First-principles data

* CaCu2In (P4/mmm, No. 123): MS2 average volume per atom 18.8 Å³/atom
* Ag2Au3Cd3 (C2/m, No. 12): HSE12s calculated energy band gap 0.00 eV
* AsIn2LiTe2 (I-4m2, No. 119): PBEsol (remark: without LO-TO splitting) highest Γ-point phonon frequency 337 cm-1
* K5LiO2Po (P4/mmm, No. 123): PBEsol hole effective mass mh* harmonically averaged over directions 2.042 m_e, shear modulus (VRH average) 8.09 GPa, Young's modulus (Voigt–Reuss–Hill average) 21.56 GPa, elastic modulus C11 40.77 GPa, elastic modulus C12 9.43 GPa
* C6Li2N6RuZn (Fm-3m, No. 225): LDA hole effective mass mh* harmonically averaged over directions 2.027 m_e
* ordered In0.4Ga0.4Al0.2As (R3m, No. 160), in the In2Ga2AlP5 lattice: HSE06 calculated direct band gap 1.310 eV
* ordered Ga0.5Al0.5BP2 (Amm2, No. 38): HSE06 calculated direct band gap 1.507 eV
* SSeW (P-3m1, No. 164), -2.4% (0001) biaxial strain: r²SCAN+D3(BJ) perpendicular strain ε⊥ along the (0001) normal 0.977 %
* AgCu4Ti (F-43m, No. 216): r²SCAN+SOC ΔEf -0.04 eV/atom
* AgAu4HgSc2Si4 (Imm2, No. 44): PET-MAD-S 1.6 (machine-learned potential) ΔEf -0.34 eV/atom
* CdCsF6Li (P312, No. 149): MS0 DOS within ~0.2 eV of EF 1.029 states/eV per atom
* Ga3NP2 (Imm2, No. 44), (001)-plane biaxial strain: +1.6%, cell clamped out of plane: PBEsol average nearest-neighbor distance 2.117 Å, minimum first-shell distance around Ga 1.974 Å, longest Ga–neighbour distance in the first coordination sphere 2.367 Å